First-principles data

r2SCAN gives orthorhombic Pb3GeS3Se in Pmmm a density of 7.017 g/cm³, a mean distance to the nearest neighbour of 2.905 Å, a lattice constant a of 4.171 Å, a lattice constant b of 5.888 Å, a lattice constant c of 8.376 Å and a mean distance from the Ge site to its 6 nearest neighbours of 2.878 Å. r2SCAN gives orthorhombic Hf3NbN4 in Pmmm a density of 12.46 g/cm³, a mean distance to the nearest neighbour of 2.224 Å, a lattice constant a of 3.178 Å, a lattice constant b of 4.502 Å, a lattice constant c of 6.375 Å and a mean distance from the Nb site to its 6 nearest neighbours of 2.275 Å. r2SCAN predicts that monoclinic LaIn2BiTeS3 in Pm has a density of 5.486 g/cm³, a mean distance to the nearest neighbour of 2.864 Å, a lattice constant a of 7.332 Å, a lattice constant b of 4.300 Å, a lattice constant c of 8.195 Å and a β of the conventional cell of 110.2 °. r2SCAN gives orthorhombic TiCuZnGa in Pmmm a density of 7.231 g/cm³, a mean distance to the nearest neighbour of 2.675 Å, a lattice constant a of 3.748 Å, a lattice constant b of 3.818 Å, a lattice constant c of 3.957 Å and a mean distance from the Cu site to its 12 nearest neighbours of 2.716 Å. r2SCAN predicts that rhombohedral Cd6ZnSe7 in R3m has a density of 5.486 g/cm³, a mean distance to the nearest neighbour of 2.610 Å, a lattice constant a of 4.285 Å, a lattice constant c of 73.84 Å and a mean distance from the Se site to its 4 nearest neighbours of 2.629 Å. r2SCAN predicts that orthorhombic KGeNO in Pmmn has a density of 4.742 g/cm³, a mean distance to the nearest neighbour of 2.065 Å, a lattice constant a of 2.910 Å, a lattice constant b of 4.633 Å, a lattice constant c of 7.362 Å and a mean distance from the K site to its 6 nearest neighbours of 2.681 Å. r2SCAN predicts that TaMoAu2 in Pmmm has a density of 16.67 g/cm³, a mean distance to the nearest neighbour of 2.770 Å, a lattice constant a of 2.797 Å, a lattice constant b of 4.283 Å, a lattice constant c of 5.577 Å and a mean distance from the Au site to its 12 nearest neighbours of 2.873 Å. PBEsol predicts that tetragonal ErIrSi3 in I4mm has a density of 8.816 g/cm³, a mean distance to the nearest neighbour of 2.469 Å, a lattice constant a of 4.131 Å, a lattice constant c of 9.795 Å and a mean distance from the Er site to its 17 nearest neighbours of 3.194 Å. r2SCAN gives CaRhAs in P-6m2 a density of 5.759 g/cm³, a mean distance to the nearest neighbour of 2.655 Å, a lattice constant a of 4.132 Å, a lattice constant c of 4.249 Å and a mean distance from the Rh site to its 3 nearest neighbours of 2.386 Å. r2SCAN gives Heusler HfPd2Sn in Fm-3m (-0.8% biaxial strain in the (001) plane) a density of 11.99 g/cm³, a mean distance to the nearest neighbour of 2.842 Å, a shortest distance from Hf to its first shell of neighbours of 2.842 Å, a longest distance from Hf to its first shell of neighbours of 2.842 Å and a strain normal to the (001) plane of 1.726 %. HSE06 gives BaAgAuSe2 in Cmme a density of 7.706 g/cm³, a mean distance to the nearest neighbour of 2.705 Å, a lattice constant a of 6.154 Å, a lattice constant b of 14.48 Å, a lattice constant c of 5.803 Å and a mean distance from the Se site to its first shell of neighbours of 2.450 Å. r2SCAN+rVV10 predicts that trigonal SnIn4Se7 in P-3m1 has a density of 6.101 g/cm³, a mean distance to the nearest neighbour of 2.748 Å, a lattice constant a of 3.996 Å, a lattice constant c of 22.26 Å and a mean distance from the In site to its 6 nearest neighbours of 2.805 Å. r2SCAN predicts that orthorhombic Ru5Pt3 in Amm2 has a density of 15.99 g/cm³, a mean distance to the nearest neighbour of 2.680 Å, a lattice constant a of 4.363 Å, a lattice constant b of 5.484 Å, a lattice constant c of 9.467 Å and a mean distance from the Pt site to its 12 nearest neighbours of 2.719 Å. r2SCAN gives orthorhombic LaIn2 in Imma a density of 7.167 g/cm³, a mean distance to the nearest neighbour of 3.097 Å, a lattice constant a of 4.782 Å, a lattice constant b of 7.734 Å, a lattice constant c of 9.236 Å and a mean distance from the La site to its 16 nearest neighbours of 3.709 Å. r2SCAN gives orthorhombic CdZn2S2Se in C222 a density of 5.286 g/cm³, a mean distance to the nearest neighbour of 2.426 Å, a lattice constant a of 3.793 Å, a lattice constant b of 7.029 Å, a lattice constant c of 9.103 Å and a mean distance from the Zn site to its 2 nearest neighbours of 2.371 Å. r2SCAN gives ScPdAu in I4mm a density of 10.98 g/cm³, a mean distance to the nearest neighbour of 2.821 Å and a mean distance from Au to its 10 nearest neighbours of 2.878 Å. r2SCAN+rVV10 predicts that hexagonal titanium ditelluride in P63/mmc has a density of 6.136 g/cm³, a mean distance to the nearest neighbour of 2.787 Å, a lattice constant a of 3.763 Å and a mean distance from the Ti site to its 6 nearest neighbours of 2.787 Å. Experimentally, TiTe2 (P-3m1) has a density of 6.28 g/cm³. r2SCAN predicts that tetragonal Pb3ZnSe4 in I-42m has a density of 5.964 g/cm³, a mean distance to the nearest neighbour of 2.663 Å, a lattice constant a of 6.572 Å, a lattice constant c of 12.93 Å and a mean distance from the Pb site to its 4 nearest neighbours of 2.965 Å. PBEsol predicts that La2Ni2Ga in Immm has a density of 7.837 g/cm³, a mean distance to the nearest neighbour of 2.695 Å, a lattice constant a of 4.293 Å, a lattice constant b of 5.417 Å, a lattice constant c of 8.470 Å and a mean distance from the La site to its 15 nearest neighbours of 3.240 Å. r2SCAN gives Ga2Y3N5 in R3m a density of 5.095 g/cm³, a mean distance to the nearest neighbour of 2.076 Å, a lattice constant a of 3.520 Å, a lattice constant c of 43.38 Å and a mean distance from the Y site to its 4 nearest neighbours of 2.224 Å. r2SCAN predicts that In2PbI6 in R3 has a density of 5.142 g/cm³, a mean distance to the nearest neighbour of 3.027 Å, a lattice constant a of 8.084 Å, a lattice constant c of 20.51 Å and a mean distance from the I site to its first shell of neighbours of 3.146 Å. r2SCAN predicts that RbCd3ZnPAs2 in Pmm2 has a density of 5.462 g/cm³, a mean distance to the nearest neighbour of 2.779 Å, a lattice constant a of 4.340 Å, a lattice constant b of 4.451 Å, a lattice constant c of 10.53 Å and a mean distance from the Cd site to its 4 nearest neighbours of 2.722 Å. r2SCAN predicts that rhombohedral CaAl2ZrO6 in R3 has a density of 4.610 g/cm³, a mean distance to the nearest neighbour of 1.937 Å, a lattice constant a of 5.186 Å, a lattice constant c of 13.05 Å and a mean distance from the Al site to its 6 nearest neighbours of 1.912 Å. r2SCAN gives tetragonal MgTi2Ir3 in P4/mmm a density of 12.87 g/cm³, a mean distance to the nearest neighbour of 2.646 Å, a lattice constant a of 2.998 Å, a lattice constant c of 10.00 Å and a mean distance from the Mg site to its 12 nearest neighbours of 2.851 Å. HSE06 gives trigonal MgZn2S3 in P3m1 a density of 3.333 g/cm³, a mean distance to the nearest neighbour of 2.370 Å, a lattice constant a of 3.890 Å, a lattice constant c of 19.10 Å and a mean distance from the Zn site to its 4 nearest neighbours of 2.367 Å. r2SCAN predicts that KMgZnBO3Br2 in R3 has a density of 2.812 g/cm³, a mean distance to the nearest neighbour of 1.956 Å, a lattice constant a of 4.966 Å, a lattice constant c of 28.81 Å, a mean distance from Zn to its 3 nearest neighbours of 1.954 Å and a mean distance from Mg to its 3 nearest neighbours of 1.942 Å. r2SCAN predicts that rhombohedral CsAgBr2 in R-3m has a density of 4.931 g/cm³, a mean distance to the nearest neighbour of 3.112 Å, a lattice constant a of 4.499 Å, a lattice constant c of 23.09 Å and a mean distance from the Cs site to its 6 nearest neighbours of 3.543 Å. PBEsol predicts that cubic V3SnN in Pm-3m has a density of 7.514 g/cm³, a mean distance to the nearest neighbour of 2.155 Å, a lattice constant a of 3.981 Å and a mean distance from the Sn site to its 12 nearest neighbours of 2.815 Å. r2SCAN predicts that tetragonal ordered IrIn0.5Al0.5 in P4/mmm has a density of 14.46 g/cm³, a mean distance to the nearest neighbour of 2.650 Å, a lattice constant a of 2.983 Å, a lattice constant c of 6.792 Å and a mean distance from the Al site to its 8 nearest neighbours of 2.588 Å. HSE06 gives tetragonal lanthanum arsenate in I41/amd a density of 5.144 g/cm³, a mean distance to the nearest neighbour of 1.816 Å, a lattice constant a of 7.403 Å, a lattice constant c of 6.547 Å and a mean distance from As to its 4 nearest neighbours of 1.687 Å. r2SCAN predicts that LaTiZnGe2 in I-4m2 has a density of 6.513 g/cm³, a mean distance to the nearest neighbour of 2.717 Å, a lattice constant a of 4.151 Å, a lattice constant c of 11.76 Å and a mean distance from the Zn site to its 8 nearest neighbours of 2.759 Å. PBEsol gives A15 V3Ga in Pm-3n (+1.5% biaxial strain in the (001) plane) a density of 6.954 g/cm³, a mean distance to the nearest neighbour of 2.382 Å, a shortest distance from V to its first shell of neighbours of 2.293 Å, a longest distance from V to its first shell of neighbours of 2.940 Å and a strain normal to the (001) plane of -2.022 %. As measured, unstrained V3Ga (A15 (Cr3Si type), Pm-3n) has a density of 6.6 g/cm³.